Calculations on HfSn2S5Se in Cm (-3% uniaxial strain along [001]) with r2SCANh yield a computed band gap of 1.4 eV.
With HISS+SOC, we obtain for BaSrS2O8 in R-3 (on the lattice of BaSrSe2O8) a computed band gap of 8.5 eV.
Calculations on TaIr2Cu in I4/mmm (+1.6% biaxial strain in the (001) plane) with DFT-r2SCAN yield a volume of 15 Å³/atom.
With r2SCAN+D3(BJ), we obtain for In₂Al₅P₃As₄ in #160 an energy of formation of -0.5 eV/atom.
With DFT-PBEsol, we obtain for AuHg2GaTe4 in I-42m a shear modulus (Hill average) of 16.78 GPa, a Young's modulus (Hill average) of 45.08 GPa, an elastic constant C11 of 61.31 GPa, an elastic constant C12 of 41.42 GPa, an elastic constant C13 of 41.37 GPa and an elastic constant C33 of 60.83 GPa.
Calculations on LuMgNO in #123 with DFT-HSE06 yield a computed band gap of 2.1 eV.
With DFT-r2SCAN, we obtain for NiGaF6 in R-3 (remark: without LO-TO splitting) a top optical phonon of 632 cm-1.
With DFT-r2SCAN, we obtain for Sr₄IrAu in #123 (remark: doubtful) a resistivity from phonons at 300 K (in the basal plane) of 30.28 μΩ cm, a resistivity from phonons at 300 K (along c) of 34.65 μΩ cm, an electron-phonon coupling constant λ of 0.073 and an electrons' mean free path at 300 K of 34.66 nm.
Calculations on γ-InSe in R3m (-2% uniaxial strain along [1-100]) with r2SCAN+D3(BJ) yield a volume of 29 Å³/atom.
Calculations on MgHg₂BeTe₄ in #115 with HISS (remark: without LO-TO splitting) yield a top optical phonon of 436 cm-1.
With DFT (LDA), we obtain for NbSi₅C₆ in #156 a volume of 11 Å³/atom.
Calculations on In2Ga2AsP2Sb in P2 (-2% biaxial strain in the (100) plane) with DFT-r2SCAN yield a longest distance from In to its first shell of neighbours of 2.713 Å and a strain normal to the (100) plane of 1.928 %.